{"formula": "pentacopper silicide (Cu5Si)", "sg": "P-62m", "case": "(10-10)-oriented surface, 7.6-Å-thick slab", "xc": "r2SCAN meta-GGA", "remark": "doubtful", "electronic density of states near the Fermi level (within about 0.2 eV) [states/eV per atom]": 0.372}
{"formula": "ordered Mg0.125Zn0.875O", "sg": "I-42m", "case": "Li_i^0 center, 32-atom simulation cell", "xc": "HSE06 hybrid DFT", "theoretical maximum bandgap in the neighbourhood of the Fermi energy [eV]": 2.450, "theoretical E_LUMO − E_HOMO [eV]": 0.000}
{"formula": "HgInPSe(11-20) slab", "sg": "R3m", "case": "6.3-Å-thick slab", "xc": "BEEF-vdW", "conduction band minimum below the vacuum level [eV]": 4.6}
{"formula": "zinc-blende Si0.5Ge0.5", "case": "Cu_Si center, on 1 of 27 sublattice sites", "xc": "AM05", "remark": "doubtful: it includes the strain energy of another functional's geometry", "substitution energy E_sub [eV]": 1.7}
{"formula": "WRuO4", "sg": "Cmmm", "xc": "DFT (PBEsol)", "electronic density of states near the Fermi level (within about 0.2 eV) [states/eV per atom]": 0.464}
{"formula": "ordered Ga0.5Al0.5Bi", "sg": "I-42d", "xc": "PET-OMat-S (machine-learned potential)", "lowest Γ-point phonon frequency excluding acoustic modes (imaginary reported as negative) [1/cm]": 33.08}
{"formula": "ordered BaSrSi0.25Ge0.75", "sg": "P-43m", "xc": "PET-MAD-S 1.6 (machine-learned potential)", "volume per atom [Å³/atom]": 40}
{"formula": "K2RuCl4Br2", "sg": "I4/mmm", "xc": "HSE06 hybrid DFT", "largest single-site spin moment (m_max) [μB]": 1.559}
{"formula": "AlSnO3", "sg": "P-31m", "xc": "HSE06 hybrid DFT", "remark": "doubtful: it includes the strain energy of another functional's geometry", "ΔEf [eV per atom]": -2.2}
{"formula": "TaNb2W5", "sg": "I4/mmm", "case": "V_W^0 center (next to 4 Nb, 2 Ta and 2 W), 32-atom simulation cell", "xc": "HSE06 hybrid DFT", "electronic density of states near the Fermi level (within about 0.4 eV) [states/eV per atom]": 0.539}
{"formula": "K2NaLiTe2", "sg": "P-4m2", "xc": "WC", "theoretical maximum bandgap in the neighbourhood of the Fermi energy [eV]": 2.153, "theoretical E_LUMO − E_HOMO [eV]": 2.153}
{"formula": "Rb4Au2O", "sg": "C2/m", "case": "V_Au^0 center, 35-atom simulation cell", "xc": "HSE06 hybrid DFT", "theoretical maximum bandgap in the neighbourhood of the Fermi energy [eV]": 1.450, "theoretical E_LUMO − E_HOMO [eV]": 0.000}
{"formula": "Sr4Zn", "sg": "I4/mmm", "case": "Zn_i^0 center, 25-atom simulation cell", "xc": "r2SCAN meta-GGA", "maximum host-atom displacement Δr_max [Å]": 0.152}
{"formula": "Pd5HgSe", "sg": "P4/mmm", "case": "Cl_Se center, on 1 of 4 sublattice sites", "xc": "r2SCAN meta-GGA", "cell parameter a [Å]": 4.033, "unit-cell edge length c [Å]": 7.159, "doped-site bond distance d_avg, averaged over the 8 nearest neighbours [Å]": 2.587, "relative change in volume per atom [%]": 0.362}
{"formula": "LaPSe", "sg": "Pnma", "case": "neutral P vacancy, 24-atom cell, from the pure elements", "xc": "DFT (PBEsol)", "E_f [eV]": 1.4}
{"formula": "HfSnSe2Te2(100) slab", "sg": "C2/m", "case": "12.4-Å-thick slab", "xc": "r2SCAN-L", "E_surf [J/m²]": 0.0}
{"formula": "MgZn5SeTe5", "sg": "P3m1", "xc": "r2SCAN meta-GGA", "cell parameter a [Å]": 4.310, "unit-cell edge length c [Å]": 21.07}
{"formula": "Na2TcI6", "sg": "R-3", "case": "2D sheet, 3 layers thick", "xc": "rVV10", "electronic density of states near the Fermi level (within about 0.2 eV) [states/eV per atom]": 1.206}
{"formula": "Ba2Au6Ge3(10-10) slab", "sg": "P-62m", "case": "13.6-Å-thick slab", "xc": "DFT (PBEsol)", "remark": "doubtful", "electronic density of states near the Fermi level (within about 0.2 eV) [states/eV per atom]": 0.386}
{"formula": "GeSi2O6", "sg": "C2/c", "case": "(010) surface, 11.1 Å film", "xc": "HSE06 hybrid DFT", "theoretical minimum direct band gap [eV]": 4.595}
{"formula": "Rh4PdAl5(110) slab", "sg": "P4/mmm", "case": "4.2-Å-thick slab", "xc": "r2SCAN meta-GGA", "work function φ [eV]": 4.9}
{"formula": "BaPdSn", "sg": "P213", "case": "Sn_i^0 center, 24-atom simulation cell", "xc": "HSE06 hybrid DFT", "electronic density of states near the Fermi level (within about 0.4 eV) [states/eV per atom]": 0.368}
{"formula": "FrRbO4", "sg": "C2/m", "case": "(010) surface, 8.5 Å film", "xc": "DFT (PBEsol)", "work function φ [eV]": 3.5}
{"formula": "ordered Sn0.4Ge0.2Si0.4", "sg": "P1", "case": "V_Ge^0 center (next to 1 Si and 3 Sn), 30 atoms per supercell, pure elements as reference", "xc": "HSE06 hybrid DFT", "remark": "doubtful: it includes the strain energy of another functional's geometry", "E_f [eV]": 2.7}
{"formula": "hafnium disilicide (HfSi2)", "sg": "C2/c", "case": "Ga_Si center (next to 4 Hf and 4 Si), on 1 of 20 sublattice sites", "xc": "HSE06 hybrid DFT", "electronic density of states near the Fermi level (within about 0.4 eV) [states/eV per atom]": 0.170}
{"formula": "Y4RhNi", "sg": "C2/c", "case": "(001) surface, 5.0 Å film", "xc": "DFT (PBEsol)", "work function φ [eV]": 3.0}
{"formula": "Li2TiF6", "sg": "P42/mnm", "case": "O substituting for F (site 1 of 2), 8.33% O", "xc": "r2SCAN meta-GGA", "total magnetic moment per cell [μB]": 1, "largest single-site spin moment (m_max) [μB]": 0.747}
{"formula": "MgLa2FeO6", "sg": "R-3", "case": "Fe_Mg^0 center, 40 atoms per supercell, pure elements as reference", "xc": "r2SCAN meta-GGA", "remark": "doubtful", "E_f [eV]": 1.6}
{"formula": "Zr5Se4(001) slab", "sg": "I4/m", "case": "3.6-Å-thick slab", "xc": "DFT (PBEsol)", "E_surf [J/m²]": 1.4}
{"formula": "Hf3ZrIn3", "sg": "P63/m", "case": "(0001) surface, 10.0 Å film", "xc": "HISS", "remark": "doubtful: it includes the strain energy of another functional's geometry", "E_surf [J/m²]": 1.4}
{"formula": "MgZn2SSe2(11-20) slab", "sg": "P3m1", "case": "4.0-Å-thick slab", "xc": "AM05", "remark": "doubtful: it includes the strain energy of another functional's geometry", "E_surf [J/m²]": 0.4}
{"formula": "Co2Ni(110) slab", "sg": "I4/mmm", "case": "6.9-Å-thick slab", "xc": "DFT (PBEsol)", "magnetization M [μB/atom]": 1.4}